Computed values

formula & space group & functional & remark & alloy formation enthalpy from the C2/m parent compounds K$_{2}$PdHg$_{2}$Cl$_{8}$ and K$_{2}$PdCd$_{2}$Cl$_{8}$ [meV per atom] \\
\hline
K$_{2}$PdCdHgCl$_{8}$ & Cm, No. 8 & DFT-PBEsol & doubtful: the cell and its end members may not have kept one structure & 3.530 \\